Q: What does PBEsol give for VPt (Cmmm)?
A: The E_form is -0.52 eV/atom.